Q: What does DFT (LDA) give for monoclinic In2Te5 in C2/m?
A: The lowest zone-center optical phonon frequency (negative if imaginary) is 33.73 cm-1.

Task: estimate the rVV10 result for rhombohedral Bi2Te3 in R-3m (-3% uniaxial deformation along [11-20]).
Answer: lowest zone-center optical phonon frequency (negative if imaginary) 37.84 cm-1

Task: estimate the r²SCAN+D3(BJ) result for orthorhombic PH2F3 in Cmcm (pressurized to 2 GPa) (remark: doubtful: it relaxed to a cell whose proportions differ from the given one's by over 8%).
Answer: lowest zone-center optical phonon frequency (negative if imaginary) -39.74 cm-1

Task: estimate the PET-OMat-S (machine-learned potential) result for hexagonal Ti4RuAlC2 in P-6m2.
Answer: lowest zone-center optical phonon frequency (negative if imaginary) 68.05 cm-1

Task: estimate the PET-MAD-S 1.6 (machine-learned potential) result for Pt2Ge in I4/mmm.
Answer: lowest zone-center optical phonon frequency (negative if imaginary) 105.5 cm-1

Task: estimate the DFT-r2SCAN result for cubic TiRuCoGa in F-43m (pressurized to 2 GPa).
Answer: lowest zone-center optical phonon frequency (negative if imaginary) 231.7 cm-1

Task: estimate the DFT-r2SCAN result for W8Al3C in P422.
Answer: lowest zone-center optical phonon frequency (negative if imaginary) 78.92 cm-1

Q: What does DFT-r2SCAN give for monoclinic Ag3SbS2Te2 in C2?
A: The lowest zone-center optical phonon frequency (negative if imaginary) is 23.69 cm-1.

Task: estimate the DFT-r2SCAN result for Rb2NaZnF6 in Fm-3m.
Answer: lowest zone-center optical phonon frequency (negative if imaginary) 93.45 cm-1

Task: estimate the DFT-r2SCAN result for Ca2MgS3 in Cc.
Answer: lowest zone-center optical phonon frequency (negative if imaginary) 53.62 cm-1, mean high-frequency relative permittivity 3.557 and directionally averaged long-wavelength refractive index 1.886

Q: What does DFT-PBEsol give for rhombohedral SrSnTe2 in R-3m?
A: The lowest zone-center optical phonon frequency (negative if imaginary) is 62.94 cm-1.

Task: estimate the DFT-PBEsol result for orthorhombic Ga3B2P5 in Imm2.
Answer: lowest zone-center optical phonon frequency (negative if imaginary) 90.58 cm-1